r²SCAN run on calcium iridium oxide (Ca2Ir3O8) (#12) finished: electron band mass = 3.30 mₑ
r2SCAN+rVV10 run on C13H21NO2S2 (#4) finished: electron band mass = 8.30 mₑ
r2SCAN+U run on Rb2CaMnF6 (Fm-3m) finished: electron band mass = 0.50 mₑ
r²SCAN run on silver zinc fluoride (Ag5Zn2F12) (#12) finished: electron band mass = 3.20 mₑ
r²SCAN run on Ag3(AsF6)Br2 (C2/m) finished: electron band mass = 0.44 mₑ
r2SCAN+rVV10 run on beta-krypton difluoride finished: electron band mass = 1.20 mₑ
r2SCAN+U run on Ba6Co6O16F (Cm) finished: electron band mass = 21.00 mₑ
r²SCAN run on phenakite-type beryllium phosphorus nitride finished: electron band mass = 0.95 mₑ